Compound; System; Functional; Remark; Result
(101) surface of α-cristobalite SiO2 with a single-silanol density of 4.9 nm⁻²; "C atom (in C3H9O3Si; bonded to 2 H, O and Si) of the adsorbed product of the step O-SiMe3* + O3 → O-SiMe2(CH2-OOOH)* (earlier: SiMe3(NMe2) binds at O-H and loses NMe2 as HNMe2), coverage = 0.61/nm2"; r2SCAN+rVV10; the product may have lower forms; "d_min(C–H) 1.09 Å; largest bonded C–H distance 1.10 Å; C–O bond length 1.42 Å; C–Si bond length 1.89 Å; z − z(top heavy atom of the adsorbate-free surface) 2.3 Å"
Si-I; Cr_i–Ge_Si center, charge +1, spin 5/2, about C2v symmetry, nucleus: Si with 4 Si at 2.33 to 2.35 Å, 4.8 Å from the atom with the most spin, mean of 2 alike; HSE06; -; "atomic spin population (Voronoi partitioning) 0.008 electrons; s contribution to the site's PAW-sphere spin magnetisation 0.002 electrons; PAW-sphere p spin population of the atom -0.002 electrons; d-projected spin magnetization within the atom's PAW sphere 0.002 electrons"
TaN(001)/a-SiO2/TaN(001) (+4.0 O/nm²); "O atom (bonded to 1 Si at 1.65 Å and 1 Ta at 1.92 Å with an angle of 156°; 2.2 Å into the amorphous SiO2 from the electrode's outer plane) in a stack"; r2SCAN ΔSCF; "atoms' shifts narrowly missed their lab check; one small model of the interface; the shift's zero is unsure by a few tenths of an eV"; O 1s CLS vs. mean BE in a-SiO2 at 3–5.5 Å from the metal -1.34 eV
interstitial O2 in a-InGaZnO with In:Ga:Zn = 10:1:1; void-adjacent site, q = 0 geometry: triplet O2, d(O–Zn) = 2.49 Å, no metal bond on the second O, EF = E_CBM, referenced to gas-phase O2; HISS; "a learned potential made the glass; not checked against measurements, and a related check on crystals missed; without dispersion; one site in one model"; formation energy of the defect in the 0 charge state 0.97 eV